Computed values

gaseous In(hfac), name: (hexafluoroacetylacetonato)indium | PBE0-D3(BJ)//ωB97X-D3(BJ) (remark: not checked against measurements) | vertical IP: 9.47 eV | ionization energy (adiabatic): 8.87 eV | vertical electron affinity (VEA): 1.05 eV | adiabatic electron affinity EA_ad: 1.62 eV | vertical photodetachment energy of the anion: 2.17 eV
gaseous CaBr2, name: calcium dibromide | r2SCAN-D4//ωB97X-D3(BJ) (remark: not checked against measurements) | vertical IP: 9.39 eV | ionization energy (adiabatic): 8.94 eV | vertical electron affinity (VEA): 0.98 eV | adiabatic electron affinity EA_ad: 1.18 eV | vertical photodetachment energy of the anion: 1.38 eV
gaseous GeCl, name: chlorogermylidyne radical | PBE0-D3(BJ)//ωB97X-D3(BJ) (remark: not checked against measurements) | vertical IP: 7.53 eV | ionization energy (adiabatic): 7.42 eV | vertical electron affinity (VEA): 1.17 eV | adiabatic electron affinity EA_ad: 1.33 eV | vertical photodetachment energy of the anion: 1.47 eV
gaseous Zr(NH2)2(NMe2), name: diamido(dimethylamido)zirconium | B2GP-PLYP-D3(BJ)//ωB97X-D3(BJ) (remark: not checked against measurements) | vertical IP: 5.52 eV | ionization energy (adiabatic): 5.48 eV | adiabatic electron affinity EA_ad: 0.20 eV | vertical photodetachment energy of the anion: 0.40 eV
gaseous Mg(NEt2)(OH), name: (diethylamido)(hydroxo)magnesium | ωB97M-V//ωB97X-D3(BJ) (remark: not checked against measurements) | vertical IP: 7.40 eV | ionization energy (adiabatic): 7.18 eV | adiabatic electron affinity EA_ad: 0.13 eV | vertical photodetachment energy of the anion: 0.85 eV
gaseous BMe(OMe)2, name: dimethoxy(methyl)borane | PBE0-D3(BJ)//ωB97X-D3(BJ) (remark: not checked against measurements) | vertical IP: 10.15 eV | ionization energy (adiabatic): 9.75 eV
gaseous GeCl2(SMe2), name: dichloro(dimethyl sulfide)germanium | B2GP-PLYP-D3(BJ)//ωB97X-D3(BJ) (remark: not checked against measurements) | vertical IP: 8.89 eV | ionization energy (adiabatic): 8.32 eV | adiabatic electron affinity (optimised anion fragmented but still loosely held together): 0.90 eV | VDE (anion optimizes to a loose complex of fragments): 1.91 eV
gaseous TiF(OH)3, name: fluorotrihydroxotitanium | B2GP-PLYP-D3(BJ)//ωB97X-D3(BJ) (remark: not checked against measurements) | vertical IP: 12.05 eV | ionization energy (adiabatic): 10.84 eV | adiabatic electron affinity EA_ad: 0.58 eV | vertical photodetachment energy of the anion: 1.42 eV
gaseous MoF4(OH), name: tetrafluoro(hydroxo)molybdenum | ωB97M-V//ωB97X-D3(BJ) (remark: not checked against measurements) | vertical IP: 10.26 eV | vertical electron affinity (VEA): 2.31 eV | adiabatic electron affinity EA_ad: 3.00 eV | vertical photodetachment energy of the anion: 3.62 eV
gaseous SiMe2, name: dimethylsilicon | CCSD(T)//ωB97X-D3(BJ) (remark: not checked against measurements) | vertical IP: 8.30 eV | ionization energy (adiabatic): 7.85 eV | vertical electron affinity (VEA): 0.30 eV | vertical photodetachment energy of the anion: 0.50 eV
gaseous SnMeBr2, name: dibromo(methyl)tin | r2SCAN-D4//ωB97X-D3(BJ) (remark: not checked against measurements) | vertical IP: 8.40 eV | ionization energy (adiabatic): 7.65 eV | vertical electron affinity (VEA): 2.32 eV | adiabatic electron affinity EA_ad: 3.05 eV | vertical photodetachment energy of the anion: 3.37 eV
gaseous SiH, name: silylidyne radical | ωB97M-V//ωB97X-D3(BJ) (remark: not checked against measurements) | vertical IP: 7.72 eV | vertical electron affinity (VEA): 1.11 eV | vertical photodetachment energy of the anion: 1.12 eV
gaseous Al(SiMe3)Cl2, name: dichloro(trimethylsilyl)aluminium | CCSD(T)//ωB97X-D3(BJ) (remark: not checked against measurements) | vertical IP: 9.48 eV | ionization energy (adiabatic): 8.64 eV | vertical electron affinity (VEA): 0.13 eV | adiabatic electron affinity EA_ad: 0.99 eV | vertical photodetachment energy of the anion: 1.94 eV
gaseous CoOBr, name: bromooxocobalt | r2SCAN-D4//ωB97X-D3(BJ) (remark: not checked against measurements; the double hybrid and the other functionals disagree) | vertical IP: 10.36 eV
gaseous Ga(NEtMe)3, name: tris(ethylmethylamido)gallium | r2SCAN-D4//ωB97X-D3(BJ) (remark: this method's mean absolute error is over its lab check's limit) | vertical IP: 6.79 eV
gaseous Ir(hfac)(cod), name: (1,5-cyclooctadiene)(hexafluoroacetylacetonato)iridium | PBE0-D3(BJ)//ωB97X-D3(BJ) (remark: not checked against measurements) | vertical IP: 7.50 eV | ionization energy (adiabatic): 7.36 eV | vertical electron affinity (VEA): 1.35 eV | adiabatic electron affinity EA_ad: 1.79 eV | vertical photodetachment energy of the anion: 2.10 eV